DFT results

According to r2SCAN+U, FePaGe2O8 in No. 119 has a formation energy of -2.34 eV/atom.

According to r2SCAN+U, BaMg30CrO32 in No. 123 has a formation energy of -2.91 eV/atom.

At the r2SCAN+rVV10 level, La6P3SeS2 in C2/m shows a nearest neighbours (La–P) of 2.94 Å, a nearest neighbours (La–S) of 3.01 Å and a nearest neighbours (La–Se) of 3.06 Å.

At the r2SCAN+rVV10 shifted to the HSE06 gap level, KNa3Zr2Se6 in No. 12 shows a calculated onset above band gap of 0.26 eV, an onset of direct absorption at 10 per μm of 2.74 eV, a direct absorption at 589 nm of 0.00 per μm and an efficiency of an ideal solar cell 0.5 μm thick by direct absorption of 10.4 %.

At the DFT-r2SCAN level, AgPdAs2O7 in No. 5 shows a formation energy of -0.91 eV/atom.

At the r2SCAN+rVV10 level, K2AsH in No. 63 shows a mean Bader charge (K) of 0.76 e, a mean Bader charge (As) of -1.13 e and a mean Bader charge (H) of -0.40 e.

According to DFT-r2SCAN, ZrNi4Zn3 in No. 51 has a colour CIELAB (L*) of 78, a colour CIELAB (a*) of -1, a colour CIELAB (b*) of 3 and a colour CIELAB (C*) of 3.

According to r2SCAN+rVV10, RbNaMgTe2 in I-4m2 has a formation energy of -1.13 eV/atom.